With rVV10, we obtain for tetragonal Ru<sub>2</sub>ZrHfSb<sub>2</sub> in P-4m2 a computed band gap of 0.00 eV.
With PET-MAD-S 1.6 (machine-learned potential), we obtain for MgIn2ZnF6 in Fm-3m an energy of formation of -2.62 eV/atom.
With HSE06, we obtain for tetragonal Zn<sub>2</sub>PtY<sub>3</sub> in P4/mmm a density of states within about 0.2 eV of the Fermi level of 0.501 states/eV per atom, a shear modulus (Hill average) of 38.97 GPa, a Young's modulus (Hill average) of 99.76 GPa, an elastic constant C11 of 118.6 GPa, an elastic constant C12 of 59.27 GPa and an elastic constant C13 of 54.32 GPa.
Calculations on cubic NiMn<sub>2</sub>Cr in Fm-3m (+2.4% biaxial strain in the (001) plane) with PBEsol+DMFT yield a computed band gap of 0.00 eV.
With HSE06, we obtain for cubic GaAgZr<sub>2</sub> in Fm-3m a computed band gap of 0.00 eV.
With PET-OMAD-S+D3(BJ) (machine-learned potential), we obtain for monoclinic HfTeS<sub>4</sub> in C2/m (remark: without LO-TO splitting) a top optical phonon of 324 cm-1.
Calculations on monoclinic AlCuY in C2/m (on the lattice of YCuZn) with PBEsol yield an electron-phonon coupling constant λ of 0.459 and an electrons' mean free path at 300 K of 4.530 nm.
Calculations on rhombohedral Sn<sub>2</sub>Ni<sub>3</sub>Pd<sub>2</sub> in R-3m with PBEsol (remark: without LO-TO splitting) yield a top optical phonon of 226 cm-1.
With HSE06, we obtain for LaY2LuO6 in P3m1 (-1.5% biaxial strain in the (0001) plane) a computed band gap of 5.50 eV.
With PBEsol, we obtain for tetragonal Sr<sub>4</sub>Sb<sub>2</sub>O in I4mm (-1.2% biaxial strain in the (001) plane) (remark: without LO-TO splitting) a top optical phonon of 310 cm-1.
With LDA, we obtain for Hg4SSeTe2 in #156 (remark: without LO-TO splitting) a top optical phonon of 253 cm-1.
Calculations on rhombohedral Ga<sub>2</sub>Pb<sub>6</sub>Ca<sub>3</sub>Sr in R3m (on the lattice of SrCa3Mg6Ga2) with PBEsol yield a lowest optical phonon at the zone centre (negative if imaginary) of -38.11 cm⁻¹.
Calculations on trigonal Al<sub>2</sub>Pt<sub>3</sub>PdZr<sub>2</sub> in P3m1 (on the lattice of Zr2PdNi3Al2) with HISS yield a computed band gap of 0.00 eV.
With PBEsol, we obtain for trigonal ScLiTe<sub>2</sub> in P-3m1 a hole mass (harmonic mean over directions) of 0.251 m_e, a shear modulus (Hill average) of 27.54 GPa, a Young's modulus (Hill average) of 66.88 GPa, an elastic constant C11 of 81.68 GPa and an elastic constant C12 of 27.10 GPa.
With HSE06, we obtain for CdIn2GeSb2As2 in Fmm2 a volume of 29.9 Å³/atom.
Calculations on trigonal Cr<sub>6</sub>S in P-31m with r2SCAN+rVV10 yield a density of states within about 0.2 eV of the Fermi level of 0.906 states/eV per atom.
With PBEsol, we obtain for orthorhombic Mo<sub>3</sub>Co in Immm (+0.5% uniaxial strain along [001]) (remark: without LO-TO splitting) a top optical phonon of 266 cm-1.
With LDA, we obtain for tetragonal SnHf<sub>2</sub>As<sub>3</sub> in P-4m2 a computed band gap of 0.00 eV.
With MACE-MPA-0 (machine-learned potential), we obtain for Ag3In2 in P-3m1 a volume of 22.1 Å³/atom.
With PET-MAD-S 1.6 (machine-learned potential), we obtain for orthorhombic MoNAs in Cmc2<sub>1</sub> a shear modulus (Hill average) of 137.1 GPa, a Young's modulus (Hill average) of 339.8 GPa, a Poisson's ratio (Hill average) of 0.239, a longitudinal speed of sound in a polycrystal of 6.974 km/s, a transverse speed of sound in a polycrystal of 4.083 km/s and an elastic Debye temperature of 581.6 K.
With SG4, we obtain for SrGa2S2Se2 in Cccm an energy of formation of -1.08 eV/atom.
Calculations on tetragonal Al<sub>3</sub>Fe<sub>2</sub> in I4/mmm with LDA yield a computed band gap of 0.00 eV.
With SevenNet-0 (machine-learned potential), we obtain for tetragonal ZnAl<sub>3</sub>Ca in I4mm a bulk modulus of 59 GPa.
Calculations on orthorhombic WLaN<sub>3</sub> in Pmc2<sub>1</sub> with r²SCAN yield a density of 9.275 g/cm³, a mean distance to the nearest neighbour of 2.015 Å, a lattice constant a of 3.955 Å, a lattice constant b of 5.684 Å, a lattice constant c of 5.810 Å and a mean distance from the La site to its 8 nearest neighbours of 2.710 Å.